Simulation summary

compound; symmetry; system; experiment; functional; remark; result
cadmium chloride (CdCl2); #166; 2D form, 3 layers thick; -; SCAN; -; ionization energy 8.35 eV
TaMoTe4; #187; Sb_Mo defect, site fraction 1/4; -; WC; doubtful; near-Fermi-level density of states (DOS, window half-width ≈ 0.4 eV) 0.636 states/eV per atom
Y3NbO7; #63; -; -; HSE06; -; computed electronic band gap 4.32 eV
beta-NaFeO2-type magnesium silicon nitride; -; neutral Si_Mg defect, supercell of 32 atoms; undoped MgSiN2 (Pna21): band gap 5.6 eV (X-ray emission and absorption); LAK; -; "computed maximum gap around the Fermi energy 2.893 eV; computed energy separation between the highest filled and lowest empty states 2.893 eV"
CsCNS; #62; (100) face, film thickness 12.3 Å; -; LDA; doubtful: it includes the strain energy of another functional's geometry; surface formation energy 0.21 J m⁻²
CsGeBr2Cl; Cm; (010) surface, 12.0 Å film; -; PBE+D3(BJ); -; computed electronic band gap 2.20 eV
ordered AlTe0.5Se0.5; #160; -; -; LDA; doubtful: it includes the strain energy of another functional's geometry; formation energy per atom -0.47 eV per atom
PtNi3Al4; #123; (110) face, film thickness 10.2 Å; -; PBEsol; -; near-Fermi-level density of states (DOS, window half-width ≈ 0.2 eV) 0.428 states/eV per atom
ordered Sn0.5Ge0.5Se0.5Te0.5; #6; 2D form, 3 layers thick; -; HSE06@PBE; doubtful; CBM depth below vacuum 3.20 eV
Ge2PBr; #31; 2D form, 1L; -; rev-vdW-DF2; -; ionization energy 5.67 eV
Heusler VMn2Al; Fm-3m; (110) surface, 4.1 Å film; -; PBE; doubtful; E_vac − EF 4.52 eV
ordered Sn0.25Ge0.75; #156; -; -; PBEsol; -; "lattice parameter a 4.152 angstrom; lattice parameter c 6.877 angstrom"